optB88-vdW predicts that tetragonal Au2CdSiTe4 (#82) has a formation enthalpy of -0.10 eV per atom.
PBEsol+D3(BJ) gives monoclinic ordered Mg0.25Cd0.25Hg0.25Zn0.25O (#8) a formation enthalpy of -1.35 eV per atom.